Simulation summary

- tetragonal ZnCuHf₄ [P4/mcc], neutral Hf-on-Cu antisite, 24-atom cell, from the pure elements: PBEsol defect formation energy 1.16 eV
- triclinic Y₆Si₂SbTe₃ [P-1], neutral Sb-on-Si antisite, 36-atom cell, from the pure elements: PBEsol defect formation energy -0.78 eV
- tetragonal Zn₄Sr₂GeSi₃ [P-4m2], neutral interstitial O atom, 30-atom cell, from the pure elements: SevenNet-l3i5 (machine-learned potential) defect formation energy -2.63 eV
- Si [P21/m], (010) surface, 11.5 Å film, hydrogen-capped: PBEsol surface formation energy with respect to the bulk and H₂ molecules 0.133 J m⁻²
- CdHg3Zn3Te7 [R3m], neutral Hg vacancy (site 3 of 3), 42-atom cell, from the pure elements: PBEsol (remark: doubtful) defect formation energy 1.29 eV
- Ge4S2SeTe [P21/m], (010) surface, 3.9 Å film: PBEsol electron affinity 4.01 eV
- orthorhombic Ga₂BaSi₂ [Cmcm]: HSE06 (remark: doubtful: it includes the strain energy of another functional's geometry) E_form -0.35 eV atom⁻¹
- tetragonal VSc₂AsO₈ [I-4m2]: PET-MAD-S 1.6 (machine-learned potential) polycrystalline shear wave velocity 3.946 km/s, elastic Debye temperature θD 580.0 K